DFT results

We ran DFT-PBEsol on HfTa₂Ge₄Si₂ in P2 and found that its volume is 15.8 Å³/atom. When Mg₄Zn₃CdTe₈ in R3m is calculated with PET-OMat-S (machine-learned potential), the volume is 32.9 Å³/atom. We ran PET-MAD-S 1.6 (machine-learned potential) on HfTa2C3 in Immm and found that its volume is 11.5 Å³/atom. When TaWO₃ in Cm is calculated with DFT (LDA), the volume is 10.7 Å³/atom.